1. isolated Cu adatom on Pd(111) at an A step (square microfacet): DFT (PBEsol) energy change for attachment to the step from the lower terrace, relative to the terrace site -0.796 eV